{"compound": "In₂Al₂N₃As", "space_group": "Pm, monoclinic", "system": "(001) biaxial strain, ε = -1%", "method": "r2SCAN meta-GGA", "longest Al–X distance (X = first-shell neighbor) [Å]": 1.974, "out-of-plane strain ε_⊥ for the (001) orientation [%]": 0.789}